First-principles data

compound  case  theory  remark  quadrupole coupling constant of ⁶⁷Zn [MHz]
B4 ZnO  complex of an Ag-on-Zn substitution and an In-on-Zn substitution, charge +1, spin 1/2, about C1 symmetry, nucleus: Zn with 4 O at 1.95 to 1.99 Å, 3.05 Å from the atom with the most spin  DD-PBE0 on HSE06 geometries  the sign means little, as η is near 1  -7.04